DFT results

With PBEsol, we obtain for a neutral missing Zr atom in t-zirconia (supercell size: 24 atoms, chemical potential limit: Zr-rich) a defect formation energy of 16.53 eV.
With RPBE, we obtain for a neutral Al-on-Ga antisite defect in GaAl2As3 (No. 119) (supercell size: 30 atoms, reference: pure elements) (remark: doubtful: it includes the strain energy of another functional's geometry) a defect formation energy of -0.30 eV.
With PBE, we obtain for a neutral Se vacancy (site 5 of 6) in HfZrSnSe6 (P3m1) (36-atom cell, from the pure elements) (remark: doubtful: it includes the strain energy of another functional's geometry) a defect formation energy of 3.21 eV.
Calculations on a neutral missing W atom (site 3 of 3) in ordered W0.75Mo0.25O3 (No. 75) (supercell size: 32 atoms, reference: pure elements) with PBEsol (remark: doubtful: it includes the strain energy of another functional's geometry) yield a defect formation energy of 17.09 eV.
Calculations on a neutral Sb-on-Al antisite defect in ordered AlSb0.75As0.25 (No. 215) (supercell size: 32 atoms, reference: pure elements) with PBE yield a defect formation energy of 1.68 eV.
With PBE, we obtain for a neutral O vacancy (next to 2 Zr) in Ba2ZrTiO6 (P4mm) (30-atom cell, from the pure elements) a defect formation energy of 6.53 eV.
Calculations on a neutral Cd-on-Mg antisite defect in ordered Mg0.5Cd0.5Se (No. 122) (supercell size: 32 atoms, reference: pure elements) with MACE-MPA-0 (machine-learned potential) yield a defect formation energy of 1.27 eV.
Calculations on a neutral Hf-on-Zr antisite defect in ordered Hf0.6Zr0.4N (No. 166) (supercell size: 30 atoms, reference: pure elements) with r2SCAN+SOC (remark: doubtful: it includes the strain energy of another functional's geometry) yield a defect formation energy of 0.10 eV.
With BLYP, we obtain for a neutral native Al interstitial in ordered AlP0.75Sb0.25 (No. 8) (supercell size: 32 atoms, reference: pure elements) (remark: doubtful: it includes the strain energy of another functional's geometry) a defect formation energy of 3.71 eV.
With PBEsol, we obtain for a neutral missing S atom (site 2 of 3) in ordered ZnS0.75Se0.25 (No. 156) (supercell size: 32 atoms, reference: pure elements) a defect formation energy of 3.81 eV.
Calculations on neutral O at an interstitial site in Ag (silver) (supercell size: 27 atoms, reference: pure elements) with r2SCAN yield a defect formation energy of 0.25 eV.
With rev-vdW-DF2, we obtain for a neutral Te-on-Mo antisite defect in HfMoSe3Te (No. 156) (supercell size: 24 atoms, reference: pure elements) a defect formation energy of 3.92 eV.
With r2SCAN, we obtain for a neutral missing O atom in spinel zinc orthostannate (supercell size: 28 atoms, reference: pure elements) a defect formation energy of 3.01 eV.
Calculations on a neutral Ga-on-Mg antisite defect in inverse spinel magnesium gallate (No. 74) (supercell size: 28 atoms, reference: pure elements) with PBE yield a defect formation energy of 3.35 eV.
With PBE, we obtain for a neutral missing Pt atom in cubic BaPtAs (supercell size: 24 atoms, reference: pure elements) (remark: doubtful: it includes the strain energy of another functional's geometry) a defect formation energy of 1.16 eV.
With PET-MAD-S 1.6 (machine-learned potential), we obtain for a neutral missing Si atom (next to 1 Ir, 3 Ru and 6 Si) in RuIr2Si6 (No. 164) (supercell size: 36 atoms, reference: pure elements) (remark: doubtful: it relaxed to a cell whose proportions differ from the given one's by over 8%) a defect formation energy of 1.23 eV.